Formula; Symmetry; Functional; Remark; Magnetization M [μB/atom]
CsBTeS; C2/m; r2SCAN+rVV10; -; 0.00
SrIr2Ga2 intermetallic; I4/mmm; r²SCAN; -; 0.00
MgCoGa intermetallic; P4/nmm; r²SCAN; the magnetic order is undecided; 0.00
Li3In3Mo2O12 (lithium indium molybdenum oxide); R3; r²SCAN; -; 0.00